Compound	Space group	Case	Theory	Result
InGaAlAs3	C2	Sn_As center (next to 1 Al, 1 Ga and 2 In), 1 of 18 replaced	DFT (r2SCAN)	lattice parameter a 5.814 Å; cell length b 17.59 Å; cell parameter along the c axis 5.847 Å; average bond length at the dopant site (4 nearest neighbors) 2.671 Å; change in cell volume per atom 1.421 %
Ti6AuGa5	Immm	Sc_Ti center (next to 2 Au, 6 Ga and 4 Ti), 1 of 18 replaced	DFT (r2SCAN)	lattice parameter a 3.982 Å; cell length b 7.941 Å; cell parameter along the c axis 11.98 Å; average bond length at the dopant site (12 nearest neighbors) 2.858 Å; change in cell volume per atom 0.983 %
CaRu2CP	Cmcm	-	DFT (r2SCAN)	lattice parameter a 3.811 Å; cell length b 10.90 Å; cell parameter along the c axis 7.078 Å; D_calc 6.444 g cm⁻³; mean nearest-neighbour distance 2.119 Å; smallest interatomic separation 1.845 Å
Mg3ScZr2	C2/m	Hf_Zr center (next to 3 Mg, 3 Sc and 6 Zr), 1 of 12 replaced	DFT (r2SCAN)	lattice parameter a 19.97 Å; cell length b 3.161 Å; cell parameter along the c axis 10.13 Å; average bond length at the dopant site (12 nearest neighbors) 3.165 Å; change in cell volume per atom -0.150 %